Calculated properties

When TeO2 in Ima2 is calculated with r2SCAN, the mean onsite force constant of the tellurium atoms is 406 N/m and the mean onsite force constant of the oxygen atoms is 196 N/m. We ran r2SCAN on NaCaAlF6·H2O in P21/c and found that its mean onsite force constant of the sodium atoms is 47 N/m, its mean onsite force constant of the calcium atoms is 143 N/m, its mean onsite force constant of the aluminum atoms is 393 N/m, its mean onsite force constant of the oxygen atoms is 594 N/m, its mean onsite force constant of the hydrogen atoms is 280 N/m and its mean onsite force constant of the fluorine atoms is 130 N/m. When Rb2SnSbH in P21/m is calculated with r2SCAN+rVV10, the mean onsite force constant of the rubidium atoms is 26 N/m, the mean onsite force constant of the tin atoms is 118 N/m, the mean onsite force constant of the antimony atoms is 77 N/m and the mean onsite force constant of the hydrogen atoms is 53 N/m. We ran r2SCAN+rVV10 on RbPbPS₄ in P2₁2₁2₁, #19 and found that its mean onsite force constant of the rubidium atoms is 26 N/m, its mean onsite force constant of the lead atoms is 55 N/m, its mean onsite force constant of the phosphorus atoms is 367 N/m and its mean onsite force constant of the sulfur atoms is 134 N/m. When Ba₂(CN₂)Cl₂ in C2/m, #12 is calculated with r2SCAN+rVV10, the mean onsite force constant of the barium atoms is 89 N/m, the mean onsite force constant of the carbon atoms is 843 N/m, the mean onsite force constant of the nitrogen atoms is 463 N/m and the mean onsite force constant of the chlorine atoms is 44 N/m. When SrAgF₅ in C2/c, #15 is calculated with r2SCAN, the mean onsite force constant of the silver atoms is 384 N/m, the mean onsite force constant of the strontium atoms is 116 N/m and the mean onsite force constant of the fluorine atoms is 90 N/m. We ran r2SCAN+rVV10 on C₄H₆CdClN₂O₄P in P1̄, #2 and found that its mean onsite force constant of the chlorine atoms is 60 N/m. We ran r2SCAN on Hf₂TiO₆ in P4₂/mnm, #136 and found that its mean onsite force constant of the hafnium atoms is 338 N/m, its mean onsite force constant of the titanium atoms is 287 N/m and its mean onsite force constant of the oxygen atoms is 209 N/m. We ran r2SCAN on Y3Ni4B4C3 in I4/mmm and found that its mean onsite force constant of the yttrium atoms is 172 N/m, its mean onsite force constant of the nickel atoms is 184 N/m, its mean onsite force constant of the boron atoms is 224 N/m and its mean onsite force constant of the carbon atoms is 282 N/m. We ran r2SCAN on Zr5CuSn3 in P63/mcm and found that its mean onsite force constant of the zirconium atoms is 134 N/m, its mean onsite force constant of the copper atoms is 64 N/m and its mean onsite force constant of the tin atoms is 139 N/m. When Cu2ZnO3 in Pmmn is calculated with r2SCAN, the mean onsite force constant of the copper atoms is 225 N/m, the mean onsite force constant of the zinc atoms is 128 N/m and the mean onsite force constant of the oxygen atoms is 172 N/m. When TiV₃O₈ in P1, #1 is calculated with r2SCAN+U, the mean onsite force constant of the titanium atoms is 409 N/m, the mean onsite force constant of the vanadium atoms is 413 N/m and the mean onsite force constant of the oxygen atoms is 227 N/m. When BaLa₂Ta₂N₆ in I4/mmm, #139 is calculated with r2SCAN, the mean onsite force constant of the barium atoms is 100 N/m, the mean onsite force constant of the lanthanum atoms is 157 N/m, the mean onsite force constant of the tantalum atoms is 453 N/m and the mean onsite force constant of the nitrogen atoms is 193 N/m. When ZnMn₃O₇ in R3̄, #148 is calculated with r2SCAN+U, the mean onsite force constant of the zinc atoms is 167 N/m, the mean onsite force constant of the manganese atoms is 475 N/m and the mean onsite force constant of the oxygen atoms is 252 N/m. We ran r2SCAN+U on CoTiTeO₆ in P3̄1c, #163 and found that its mean onsite force constant of the cobalt atoms is 111 N/m, its mean onsite force constant of the titanium atoms is 345 N/m, its mean onsite force constant of the tellurium atoms is 728 N/m and its mean onsite force constant of the oxygen atoms is 235 N/m. When NaC₆O₂Br₄ in P2₁/c, #14 is calculated with r2SCAN+rVV10, the mean onsite force constant of the sodium atoms is 44 N/m, the mean onsite force constant of the carbon atoms is 638 N/m, the mean onsite force constant of the oxygen atoms is 398 N/m and the mean onsite force constant of the bromine atoms is 142 N/m.